Simulation summary

* HF-mediated Si–N bond scission in the SiCN model cluster Si(CH3)(OH)2-NHSiH3 in water, microsolvated by 3 extra waters, 1 mol/L etchant, associative route: LC-ωPBE-D3(BJ)/SMD//B3LYP-D4 (remark: this method missed its lab check) reactant-complex free energy at 25 °C, referenced to the free reactants 28.6 kJ mol⁻¹, G_rel of the 1st TS (forming Si–F bond, 25 °C, zero at separated reactants) 50.8 kJ mol⁻¹, Gibbs energy of the addition intermediate at 25 °C measured from the isolated reactants 0.3 kJ mol⁻¹, G_rel(TS2) at 25 °C (Si–N bond rupture, isolated reactants = 0) 10.1 kJ mol⁻¹, relative free energy of the product complex (PC) at 25 °C, with the sum of the isolated reactants set to zero -28.6 kJ mol⁻¹
* HF2⁻-induced splitting of the Si–N bond of the water-solvated silicon nitride cluster Si(NH2)2F-NH2, microsolvated by 3 extra waters, 1 mol/L etchant, associative route: DLPNO-CCSD(T)/CBS//B3LYP-D4 plus ωB97M-V/SMD solvation (remark: this method missed its lab check) reactant-complex free energy at 25 °C, referenced to the free reactants 37.7 kJ mol⁻¹, G_rel of the 1st TS (forming Si–F bond, 25 °C, zero at separated reactants) 44.7 kJ mol⁻¹, G(first intermediate, adduct) − G(separated reactants) at 25 °C -34.8 kJ mol⁻¹, second-intermediate free energy referenced to the free reactants (adduct, 25 °C) -35.6 kJ mol⁻¹, G_rel(TS2) at 25 °C (Si–N bond rupture, isolated reactants = 0) -14.9 kJ mol⁻¹, relative free energy of the product complex (PC) at 25 °C, with the sum of the isolated reactants set to zero -68.6 kJ mol⁻¹
* NH3-assisted hydrolysis of the Ge–O bond in the GeO2 cluster model Ge(OH)3-OGe(OH)3 in aqueous solution, microsolvated by 3 extra waters, 1 mol/L etchant, associative route: ωB97M-V/SMD//B3LYP-D4 (remark: this method missed its lab check) reactant-complex free energy at 25 °C, referenced to the free reactants 8.9 kJ mol⁻¹, G_rel of the Ge–O bond-forming, H-transfer transition state TS1 (25 °C, zero at separated reactants) 24.8 kJ mol⁻¹, Gibbs energy of the addition intermediate at 25 °C measured from the isolated reactants 2.1 kJ mol⁻¹, G_rel(TS2) at 25 °C (Ge–O bond rupture, isolated reactants = 0) 32.5 kJ mol⁻¹, relative free energy of the product complex (PC) at 25 °C, with the sum of the isolated reactants set to zero 19.8 kJ mol⁻¹
* aqueous GeH2(GeH3)–H + F⁻ reaction (Ge–H scission, cluster model of germanium), 3 additional explicit water molecules, 1 M etchant, direct pathway without adduct formation: PBE0-D3(BJ)/SMD//B3LYP-D4 (remark: this method missed its lab check) reactant-complex free energy at 25 °C, referenced to the free reactants 32.4 kJ mol⁻¹, Gibbs energy of the activated complex minus that of the isolated reactants at 25 °C (Ge–F formation and Ge–H rupture with transfer of hydrogen) 166.9 kJ mol⁻¹, relative free energy of the product complex (PC) at 25 °C, with the sum of the isolated reactants set to zero 64.3 kJ mol⁻¹
* the aqueous cleavage of the Si-Si bond of SiH(OH)-SiH2 in the ring SiH(OH)(SiH2)4 (a cluster model of amorphous silicon) by F⁻, 3 further explicit waters, etchant at 1 mol/L, associative path: r2SCAN-D4/SMD//B3LYP-D4 (remark: this method missed its lab check) reactant-complex free energy at 25 °C, referenced to the free reactants 17.5 kJ mol⁻¹, G_rel of the 1st TS (forming Si–F bond, 25 °C, zero at separated reactants) 30.9 kJ mol⁻¹, G(first intermediate, adduct) − G(separated reactants) at 25 °C 30.2 kJ mol⁻¹, free energy of the second transition state (Si–Si bond breaking) with respect to the isolated reactants at 25 °C 38.2 kJ mol⁻¹, free energy of intermediate 2, with the bond cleaved and a new group on the centre, relative to the isolated reactants at 25 °C 26.1 kJ mol⁻¹, free energy of the third activated complex (H transfer) relative to the sum of the individual reactant free energies at 25 °C 18.5 kJ mol⁻¹
* HF2⁻-induced splitting of the Si–N bond of the water-solvated silicon nitride cluster Si(OH)3-NH2, microsolvated by 3 extra waters, 1 mol/L etchant, associative route: r2SCAN-D4/SMD//B3LYP-D4 (remark: this method missed its lab check) reactant-complex free energy at 25 °C, referenced to the free reactants -4.6 kJ mol⁻¹, G_rel of the 1st TS (forming Si–F bond, 25 °C, zero at separated reactants) 16.8 kJ mol⁻¹, Gibbs energy of the addition intermediate at 25 °C measured from the isolated reactants -41.1 kJ mol⁻¹, G_rel(TS2) at 25 °C (Si–N bond rupture, isolated reactants = 0) -29.0 kJ mol⁻¹, relative free energy of the product complex (PC) at 25 °C, with the sum of the isolated reactants set to zero -60.0 kJ mol⁻¹
* Si–O scission in Si(OH)3-OH by NH2O⁻(aq), microsolvated by 3 extra waters, 1 mol/L etchant, associative route: LC-ωPBE-D3(BJ)/SMD//B3LYP-D4 (remark: this method missed its lab check) reactant-complex free energy at 25 °C, referenced to the free reactants -28.6 kJ mol⁻¹, G_rel of the 1st TS (forming Si–O bond, 25 °C, zero at separated reactants) 18.4 kJ mol⁻¹, Gibbs energy of the addition intermediate at 25 °C measured from the isolated reactants 10.2 kJ mol⁻¹, G_rel(TS2) at 25 °C (Si–O bond rupture, isolated reactants = 0) 49.9 kJ mol⁻¹, relative free energy of the product complex (PC) at 25 °C, with the sum of the isolated reactants set to zero -3.6 kJ mol⁻¹
* reaction of the HF2⁻ anion with SiHF2–GeH3 (model compound for SiGe) that cleaves the Si–Ge linkage in water, microsolvated by 3 extra waters, 1 mol/L etchant, associative route: ωB97M-V/SMD//B3LYP-D4 (remark: this method missed its lab check) reactant-complex free energy at 25 °C, referenced to the free reactants 27.0 kJ mol⁻¹, G(first intermediate, adduct) − G(separated reactants) at 25 °C -6.8 kJ mol⁻¹, G(TS2) − G(separated reactants) for the Si–F bond-forming and H-transfer step at 25 °C 21.7 kJ mol⁻¹, second-intermediate free energy referenced to the free reactants (adduct, 25 °C) 15.5 kJ mol⁻¹, ΔG(TS3, Si–Ge cleavage) vs. separated reactants at 25 °C 28.6 kJ mol⁻¹, ΔG(INT3) vs. separated reactants (bond broken, new group on the center, 25 °C) -9.5 kJ mol⁻¹
* H3PO4-mediated Y–O bond scission in the Y2O3 model cluster YCl2(H2O)-OY(OH)2(H2O) in water, with 3 extra explicit water molecules and 1 M etchant, route where the new group first attaches to the metal: ωB97M-V/C-PCM//B3LYP-D4 (remark: this method missed its lab check; includes the metal's uptake of water; the metal may hold too few waters; forms with a further bridge, which can be much lower, were left out) reactant-complex free energy at 25 °C, referenced to the free reactants -154.0 kJ mol⁻¹, G_rel of the 1st TS (forming Y–O bond, 25 °C, zero at separated reactants) -150.8 kJ mol⁻¹, free-energy difference at 25 °C (first intermediate, with the bond intact and a non-water entering group attached to the metal, minus separated reactants) -230.4 kJ mol⁻¹, G_rel of the 2nd TS (H transfer, 25 °C, reference: reactants at infinite separation) -186.7 kJ mol⁻¹, Gibbs energy of the 2nd intermediate with respect to the infinitely separated reactants at 25 °C (bond retained, new group other than water coordinated to the metal) -184.0 kJ mol⁻¹, ΔG(TS3, Y–O cleavage) vs. separated reactants at 25 °C -176.8 kJ mol⁻¹
* aqueous cleavage of the Hf-O bond of Hf(OH)3-OTi(OH)3 (a cluster model of doped or mixed HfO2) by OH⁻, with 3 extra water molecules treated explicitly, 1 mol L⁻¹ etchant, via hydrolysis: ωB97M-V/C-PCM//B3LYP-D4 (remark: this method missed its lab check; includes the metal's uptake of water; the metal may hold too few waters; forms with a further bridge, which can be much lower, were left out) reactant-complex free energy at 25 °C, referenced to the free reactants -136.8 kJ mol⁻¹, activation free energy ΔG‡ for breaking the Hf-O bond at 25 °C (referenced to infinitely separated reactants) -52.6 kJ mol⁻¹, relative free energy of the product complex (PC) at 25 °C, with the sum of the isolated reactants set to zero -91.2 kJ mol⁻¹
* hydrolytic scission by liquid water of the phosphorus–oxygen bond in PO(OH)2-OPO(OH)2 (a cluster representing phosphorus-doped silica glass), direct mechanism in pure water, no adduct, 3 extra explicit H2O: PBE0-D3(BJ)/SMD//B3LYP-D4 (remark: this method missed its lab check) reactant-complex free energy at 25 °C, referenced to the free reactants -51.1 kJ mol⁻¹, free-energy barrier from the separated reactants for forming one P–O bond and cleaving another P–O bond with 3 hydrogen transfers at 25 °C 56.7 kJ mol⁻¹, relative free energy of the product complex (PC) at 25 °C, with the sum of the isolated reactants set to zero -76.5 kJ mol⁻¹
* Si–O bond cleavage in Si(OH)3-OSi(OH)3 (SiO2 cluster model) by OH⁻ and N(CH3)4⁺ in aqueous solution, 3 more waters included explicitly, 1 mol dm⁻³ etchant with its components already associated, proceeds associatively: ωB97M-V/SMD//B3LYP-D4 (remark: this method missed its lab check) reactant-complex free energy at 25 °C, referenced to the free reactants -35.5 kJ mol⁻¹, Gibbs free energy of the first transition state (Si-O bond formation and 2 H transfers) relative to the separated reactants at 25 °C 22.8 kJ mol⁻¹, Gibbs energy of the addition intermediate at 25 °C measured from the isolated reactants -12.0 kJ mol⁻¹, G_rel(TS2) at 25 °C (Si–O bond rupture, isolated reactants = 0) 9.1 kJ mol⁻¹, relative free energy of the product complex (PC) at 25 °C, with the sum of the isolated reactants set to zero -20.9 kJ mol⁻¹
* wet-etch reaction in which aqueous F⁻ breaks the Si-Si bond of silicon modeled as a SiH2(OH)-SiH2OH cluster, microsolvated by 3 extra waters, 1 mol/L etchant, associative route: r2SCAN-D4/SMD//B3LYP-D4 (remark: this method missed its lab check) reactant-complex free energy at 25 °C, referenced to the free reactants 1.6 kJ mol⁻¹, G_rel of the 1st TS (forming Si–F bond, 25 °C, zero at separated reactants) 26.2 kJ mol⁻¹, G(first intermediate, adduct) − G(separated reactants) at 25 °C 22.5 kJ mol⁻¹, free energy of the second transition state (Si–Si bond breaking) with respect to the isolated reactants at 25 °C 62.6 kJ mol⁻¹, free energy of intermediate 2, with the bond cleaved and a new group on the centre, relative to the isolated reactants at 25 °C 48.7 kJ mol⁻¹, relative free energy of the product complex (PC) at 25 °C, with the sum of the isolated reactants set to zero -98.8 kJ mol⁻¹
* Si(OSiH3)2(CH3)-OSiH3 + H2O reaction (aqueous, NH3-assisted, Si-O cleavage, low-k OSG cluster model), microsolvated by 3 extra waters, 1 mol/L etchant, associative route: r2SCAN-D4/SMD//B3LYP-D4 (remark: this method missed its lab check) reactant-complex free energy at 25 °C, referenced to the free reactants 31.3 kJ mol⁻¹, G_rel of the Si–O bond-forming, H-transfer transition state TS1 (25 °C, zero at separated reactants) 58.2 kJ mol⁻¹, Gibbs energy of the addition intermediate at 25 °C measured from the isolated reactants 51.3 kJ mol⁻¹, G_rel(TS2) at 25 °C (Si–O bond rupture, isolated reactants = 0) 66.9 kJ mol⁻¹, relative free energy of the product complex (PC) at 25 °C, with the sum of the isolated reactants set to zero 17.7 kJ mol⁻¹
* Si–N scission by H3PO4(aq) at Si(NH2)2-NH in cyclo-Si(NH2)2NH(SiH2NH)2 (Si3N4 cluster model), microsolvated by 3 extra waters, 1 mol/L etchant, associative route: ωB97M-V/SMD//B3LYP-D4 (remark: this method missed its lab check) reactant-complex free energy at 25 °C, referenced to the free reactants -7.1 kJ mol⁻¹, G_rel of the 1st TS (forming Si–O bond, 25 °C, zero at separated reactants) 6.7 kJ mol⁻¹, G(first intermediate, adduct) − G(separated reactants) at 25 °C -15.3 kJ mol⁻¹, second-intermediate free energy referenced to the free reactants (adduct, 25 °C) -41.1 kJ mol⁻¹, ΔG(TS3, Si–N cleavage) vs. separated reactants at 25 °C -29.7 kJ mol⁻¹, relative free energy of the product complex (PC) at 25 °C, with the sum of the isolated reactants set to zero -92.3 kJ mol⁻¹
* acid hydrolysis of the Si-O bond in Si(OH)3-OB(OH)2 (a borosilicate glass cluster model) with H3O⁺ in aqueous solution, microsolvated by 3 extra waters, 1 mol/L etchant, associative route: PBE0-D3(BJ)/SMD//B3LYP-D4 (remark: this method missed its lab check; probably too high, as the hydronium must stay beside the bond) reactant-complex free energy at 25 °C, referenced to the free reactants 24.4 kJ mol⁻¹, G_rel of the Si–O bond-forming, H-transfer transition state TS1 (25 °C, zero at separated reactants) 83.6 kJ mol⁻¹, Gibbs energy of the addition intermediate at 25 °C measured from the isolated reactants 69.8 kJ mol⁻¹, Gibbs free energy ΔG at 25 °C of the second transition state, in which the Si–O bond breaks and H is transferred, referenced to infinitely separated reactants 82.1 kJ mol⁻¹, relative free energy of the product complex (PC) at 25 °C, with the sum of the isolated reactants set to zero 29.7 kJ mol⁻¹
* Si nitride Si-N scission by H3PO4 (Si(NH2)2F-N(SiH3)2 cluster, aqueous phase), microsolvated by 3 extra waters, 1 mol/L etchant, associative route: ωB97M-V/SMD//B3LYP-D4 (remark: this method missed its lab check) reactant-complex free energy at 25 °C, referenced to the free reactants 11.7 kJ mol⁻¹, G_rel of the 1st TS (forming Si–O bond, 25 °C, zero at separated reactants) 22.8 kJ mol⁻¹, G(first intermediate, adduct) − G(separated reactants) at 25 °C -12.9 kJ mol⁻¹, G(TS2, 2 H transfers) − G(separated reactants) at 25 °C 2.5 kJ mol⁻¹, second-intermediate free energy referenced to the free reactants (adduct, 25 °C) -39.3 kJ mol⁻¹, free-energy change at 25 °C on going from the isolated reactants to the third transition state (formation of the Si-O bond) -34.7 kJ mol⁻¹
* aqueous cleavage of the Si-O bond of Si(CH3)3-OSi(OH)3 (a cluster model of a silylated oxide or low-k film) by NH3, 3 additional explicit water molecules, 1 M etchant, direct pathway without adduct formation: ωB97M-V/SMD//B3LYP-D4 (remark: this method missed its lab check) reactant-complex free energy at 25 °C, referenced to the free reactants 28.1 kJ mol⁻¹, ΔGTS vs. isolated reactants (Si–N formation + Si–O scission, T = 25 °C) 108.9 kJ mol⁻¹, relative free energy of the product complex (PC) at 25 °C, with the sum of the isolated reactants set to zero 81.0 kJ mol⁻¹
* oxidation of the Si–C bond in Si(OSiH3)3-CH3 (a cluster model of a low-k organosilicate dielectric) by aqueous H2O2, extra explicit H2O: 3, etchant: 1 mol/L, reaction type: multistep oxidation: ωB97M-V/SMD//B3LYP-D4 (remark: this method missed its lab check) reactant-complex free energy at 25 °C, referenced to the free reactants 34.2 kJ mol⁻¹, Gibbs energy of the addition intermediate at 25 °C measured from the isolated reactants 110.5 kJ mol⁻¹, relative free energy of the product complex (PC) at 25 °C, with the sum of the isolated reactants set to zero -306.2 kJ mol⁻¹
* HF-mediated Zr–O bond scission in the ZrO2 model cluster Zr(OH)2F-OZr(OH)3 in water, with 3 extra explicit water molecules and 1 M etchant, route where the new group first attaches to the metal: ωB97M-V/SMD//B3LYP-D4 (remark: this method missed its lab check; includes the metal's uptake of water; the metal may hold too few waters; forms with a further bridge, which can be much lower, were left out) reactant-complex free energy at 25 °C, referenced to the free reactants -73.8 kJ mol⁻¹, G_rel of the Zr–F bond-forming, H-transfer transition state TS1 (25 °C, zero at separated reactants) -38.1 kJ mol⁻¹, Gibbs energy with respect to the infinitely separated reactants of the intermediate with the bond intact and a new group other than water coordinated to the metal at 25 °C -94.1 kJ mol⁻¹, G_rel(TS2) at 25 °C (Zr–O bond rupture, isolated reactants = 0) -83.9 kJ mol⁻¹, relative free energy of the product complex (PC) at 25 °C, with the sum of the isolated reactants set to zero -98.3 kJ mol⁻¹
* the aqueous cleavage of the Hf-O bond of Hf(OH)3-OTi(OH)3 (a cluster model of doped or mixed HfO2) by water, 3 further explicit waters, in pure water, hydrolysis: ωB97M-V/C-PCM//B3LYP-D4 (remark: this method missed its lab check; includes the metal's uptake of water; the metal may hold too few waters; forms with a further bridge, which can be much lower, were left out) reactant-complex free energy at 25 °C, referenced to the free reactants -86.0 kJ mol⁻¹, activation free energy ΔG‡ for breaking the Hf-O bond at 25 °C (referenced to infinitely separated reactants) 6.3 kJ mol⁻¹, relative free energy of the product complex (PC) at 25 °C, with the sum of the isolated reactants set to zero -36.6 kJ mol⁻¹
* Si–O hydrolysis (cluster: SiF3-OSi(OSiH3)3, model for: SiO2, reagent and solvent: water), 3 additional explicit water molecules, pure water, associative mechanism: ωB97M-V/SMD//B3LYP-D4 (remark: this method missed its lab check) reactant-complex free energy at 25 °C, referenced to the free reactants 11.4 kJ mol⁻¹, G_rel of the 1st TS (forming Si–O bond, 25 °C, zero at separated reactants) 23.4 kJ mol⁻¹, G(first intermediate, adduct) − G(separated reactants) at 25 °C 0.8 kJ mol⁻¹, G_rel of the 2nd TS (H transfer, 25 °C, reference: reactants at infinite separation) 8.2 kJ mol⁻¹, second-intermediate free energy referenced to the free reactants (adduct, 25 °C) -5.1 kJ mol⁻¹, free energy of the third activated complex (H transfer) relative to the sum of the individual reactant free energies at 25 °C 16.7 kJ mol⁻¹
* Si–Ge bond oxidation by peracetic acid in water (SiH3–GeH3 cluster model of SiGe), extra explicit H2O: 3, etchant: 1 mol/L, mechanism: one-step oxidation: PBE0-D3(BJ)/SMD//B3LYP-D4 (remark: this method missed its lab check) reactant-complex free energy at 25 °C, referenced to the free reactants 22.9 kJ mol⁻¹, Gibbs energy of the transition state relative to the separated reactants (Si-O forms, Ge-O forms, Si-Ge breaks, O-O breaks and H transfer, 25 °C) 100.8 kJ/mol, relative free energy of the product complex (PC) at 25 °C, with the sum of the isolated reactants set to zero -393.0 kJ mol⁻¹
* F⁻-mediated Si–Si scission of SiH(GeH3)(SiH3)-SiH3 (a cluster representing SiGe) in aqueous medium, microsolvated by 3 extra waters, 1 mol/L etchant, associative route: ωB97M-V/SMD//B3LYP-D4 (remark: this method missed its lab check) reactant-complex free energy at 25 °C, referenced to the free reactants 37.0 kJ mol⁻¹, G_rel of the 1st TS (forming Si–F bond, 25 °C, zero at separated reactants) 55.3 kJ mol⁻¹, G(first intermediate, adduct) − G(separated reactants) at 25 °C 48.1 kJ mol⁻¹, free energy of intermediate 2, with the bond cleaved and a new group on the centre, relative to the isolated reactants at 25 °C 101.9 kJ mol⁻¹, Gibbs free energy of TS3 (Si–O bond formation with H transfer) relative to the separated reactants at 25 °C 110.8 kJ mol⁻¹, relative free energy of the product complex (PC) at 25 °C, with the sum of the isolated reactants set to zero -23.2 kJ mol⁻¹
* Si–O bond cleavage in the silicon oxynitride cluster model Si(NH2)3-OSiH3 by HF together with H3O⁺ in aqueous solution, 3 more waters included explicitly, 1 mol dm⁻³ etchant with its components already associated, proceeds associatively: PBE0-D3(BJ)/SMD//B3LYP-D4 (remark: this method missed its lab check) reactant-complex free energy at 25 °C, referenced to the free reactants -38.5 kJ mol⁻¹, Gibbs free energy of the first transition state (Si-F bond formation and 2 H transfers) relative to the separated reactants at 25 °C -20.0 kJ mol⁻¹, G(first intermediate, adduct) − G(separated reactants) at 25 °C -64.6 kJ mol⁻¹, second-intermediate free energy referenced to the free reactants (adduct, 25 °C) -111.6 kJ mol⁻¹, free-energy change at 25 °C on going from the isolated reactants to the third transition state (formation of the Si-O bond) -70.7 kJ mol⁻¹, G_rel of the 3rd intermediate (adduct, T = 25 °C, zero at isolated reactants) -99.9 kJ mol⁻¹
* the aqueous cleavage of the Si-N bond of Si(NH2)3-NH2 (a cluster model of silicon nitride) by HF with H3O⁺, 3 further explicit waters, etchant at 1 mol/L, its parts already together, associative path: LC-ωPBE-D3(BJ)/SMD//B3LYP-D4 (remark: this method missed its lab check) reactant-complex free energy at 25 °C, referenced to the free reactants -50.7 kJ mol⁻¹, G_rel of the 1st TS (forming Si–O bond, 25 °C, zero at separated reactants) -40.9 kJ mol⁻¹, G(first intermediate, adduct) − G(separated reactants) at 25 °C -84.7 kJ mol⁻¹, G_rel of the 2nd TS (H transfer, 25 °C, reference: reactants at infinite separation) -74.0 kJ mol⁻¹, second-intermediate free energy referenced to the free reactants (adduct, 25 °C) -108.5 kJ mol⁻¹, free energy of the third transition state (2 hydrogen transfers) relative to the isolated reactants at 25 °C -100.8 kJ mol⁻¹
* water-induced Si–H bond rupture in SiH(GeH3)F–H, a cluster model for SiGe, in aqueous solution, 3 additional explicit water molecules, pure water, associative mechanism: LC-ωPBE-D3(BJ)/SMD//B3LYP-D4 (remark: this method missed its lab check) reactant-complex free energy at 25 °C, referenced to the free reactants 19.2 kJ mol⁻¹, Gibbs free energy of the first transition state (Si-O bond formation and 2 H transfers) relative to the separated reactants at 25 °C 61.6 kJ mol⁻¹, Gibbs energy of the addition intermediate at 25 °C measured from the isolated reactants 60.5 kJ mol⁻¹, ΔG(separated reactants → TS2) for Si–H bond cleavage with transfer of H at 25 °C 74.3 kJ mol⁻¹, relative free energy of the product complex (PC) at 25 °C, with the sum of the isolated reactants set to zero -61.3 kJ mol⁻¹
* the aqueous cleavage of the Si-O bond of SiF3-OB(OH)2 (a cluster model of borosilicate glass) by OH⁻, 3 further explicit waters, etchant at 1 mol/L, associative path: LC-ωPBE-D3(BJ)/SMD//B3LYP-D4 (remark: this method missed its lab check) reactant-complex free energy at 25 °C, referenced to the free reactants -15.1 kJ mol⁻¹, G_rel of the Si–O bond-forming, H-transfer transition state TS1 (25 °C, zero at separated reactants) 3.2 kJ mol⁻¹, G(first intermediate, adduct) − G(separated reactants) at 25 °C -82.1 kJ mol⁻¹, Gibbs free energy of TS2 (Si–O bond formation) relative to the separated reactants at 25 °C -45.4 kJ mol⁻¹, second-intermediate free energy referenced to the free reactants (adduct, 25 °C) -60.1 kJ mol⁻¹, G_rel of TS3 (breaking Si···O bond, 3 H transfers, zero at separated reactants, 25 °C) -25.2 kJ mol⁻¹
* the aqueous cleavage of the Si-O bond of Si(OH)3-OSi(OH)3 (a cluster model of SiO2) by acid hydrolysis with H3O⁺, 3 further explicit waters, etchant at 1 mol/L, associative path: LC-ωPBE-D3(BJ)/SMD//B3LYP-D4 (remark: this method missed its lab check; probably too high, as the hydronium must stay beside the bond) reactant-complex free energy at 25 °C, referenced to the free reactants 24.4 kJ mol⁻¹, G_rel of the Si–O bond-forming, H-transfer transition state TS1 (25 °C, zero at separated reactants) 90.8 kJ mol⁻¹, Gibbs energy of the addition intermediate at 25 °C measured from the isolated reactants 82.9 kJ mol⁻¹, Gibbs free energy ΔG at 25 °C of the second transition state, in which the Si–O bond breaks and H is transferred, referenced to infinitely separated reactants 86.3 kJ mol⁻¹, relative free energy of the product complex (PC) at 25 °C, with the sum of the isolated reactants set to zero 50.9 kJ mol⁻¹
* the aqueous cleavage of the Ge-O bond of GeCl2(OH)-OGeH3 (a cluster model of GeO2) by OH⁻, 3 further explicit waters, etchant at 1 mol/L, associative path: ωB97M-V/C-PCM//B3LYP-D4 (remark: this method missed its lab check) reactant-complex free energy at 25 °C, referenced to the free reactants -30.1 kJ mol⁻¹, Gibbs free energy of the first transition state (Ge-O bond formation and 2 H transfers) relative to the separated reactants at 25 °C -1.7 kJ mol⁻¹, G(first intermediate, adduct) − G(separated reactants) at 25 °C -78.7 kJ mol⁻¹, Gibbs free energy of TS2 (Ge–O bond formation) relative to the separated reactants at 25 °C -47.8 kJ mol⁻¹, second-intermediate free energy referenced to the free reactants (adduct, 25 °C) -57.8 kJ mol⁻¹, free energy of the third transition state (3 hydrogen transfers) relative to the isolated reactants at 25 °C -25.6 kJ mol⁻¹
* reaction of the HF2⁻ anion with In(OH)F(H2O)–NHIn(OH)2(H2O) (model compound for InN) that cleaves the In–N linkage in water, with 3 extra explicit water molecules and 1 M etchant, route where the new group first attaches to the metal: ωB97M-V/SMD//B3LYP-D4 (remark: this method missed its lab check; includes the metal's uptake of water; the metal may hold too few waters; forms with a further bridge, which can be much lower, were left out) reactant-complex free energy at 25 °C, referenced to the free reactants -43.8 kJ mol⁻¹, G_rel of the 1st TS (forming In–F bond, 25 °C, zero at separated reactants) -22.0 kJ mol⁻¹, free-energy difference at 25 °C (first intermediate, with the bond intact and a non-water entering group attached to the metal, minus separated reactants) -68.2 kJ mol⁻¹, Gibbs free energy of TS2 (In–F bond formation) relative to the separated reactants at 25 °C -36.5 kJ mol⁻¹, Gibbs energy of the 2nd intermediate with respect to the infinitely separated reactants at 25 °C (bond retained, new group other than water coordinated to the metal) -75.7 kJ mol⁻¹, ΔG(TS3, In–N cleavage) vs. separated reactants at 25 °C -4.5 kJ mol⁻¹
* Si–Si bond rupture in aqueous medium with OH⁻ as the etching species (silicon represented by the cluster SiHF2–SiH3), microsolvated by 3 extra waters, 1 mol/L etchant, associative route: LC-ωPBE-D3(BJ)/SMD//B3LYP-D4 (remark: this method missed its lab check) reactant-complex free energy at 25 °C, referenced to the free reactants 35.4 kJ mol⁻¹, G(first intermediate, adduct) − G(separated reactants) at 25 °C -56.6 kJ mol⁻¹, free energy of the second transition state (Si–Si bond breaking) with respect to the isolated reactants at 25 °C 6.3 kJ mol⁻¹, free energy of intermediate 2, with the bond cleaved and a new group on the centre, relative to the isolated reactants at 25 °C 0.3 kJ mol⁻¹, free energy of the third transition state (2 hydrogen transfers) relative to the isolated reactants at 25 °C 1.5 kJ mol⁻¹, relative free energy of the product complex (PC) at 25 °C, with the sum of the isolated reactants set to zero -165.2 kJ mol⁻¹